Computed values

hybrid DFT (HSE06) predicts that a Mo atom occupying an Al lattice site in AlGa7As8 in No. 216 (ordered phase of the alloy) (remark: a charge may not be stable) has a FWHM at 300 K of the luminescence from hole capture by a centre of charge 0 of 0.23 eV. DD-RSH-CAM gives a Rh atom occupying a Mg lattice site in ZnMgSe2 in No. 115 (ordered phase of the alloy) a FWHM at 300 K of the luminescence from hole capture by a centre of charge -1 of 0.36 eV. DD-RSH-CAM gives a Sc atom occupying a Si lattice site in Si2CN4 (silicon carbodiimide nitride) in No. 41 (remark: this method missed its lab check on levels) an emission linewidth at 300 K for electron capture by the 0 charge state of 0.61 eV. DD-RSH-CAM predicts that a vanadium atom occupying a Sb lattice site in orthorhombic antimony selenide in No. 62 (Wyckoff position 4c, coordinated by 5 Se at an average distance of 2.84 Å) (remark: this method missed its lab check on levels) has an emission linewidth at 300 K for electron capture by the 0 charge state of 0.37 eV.